DFT results

With PBEsol+SOC, we obtain for Ba₂Co₃Rh₃Pb₄ intermetallic (P6/mmm, no. 191) (1:1 superlattice) a largest orbital moment on one atom, in size of 0.059 μB.